Simulation summary

| Crystal | Space group | Theory | Shear modulus G [GPa] | Modulus of elasticity in tension [GPa] |
|---|---|---|---|---|
| MgSc4Te4Se | R3m | r2SCAN+rVV10 | 37 | 95 |
| PdGaO2 | R-3m | DFT-r2SCAN | 79 | 208 |